First-principles data

H2CdO2 (Cm), +1% uniaxial strain along [100] by PBEsol → energy relative to the unstrained cell 0.111 meV/atom, uniaxial stress, positive in tension 0.409 GPa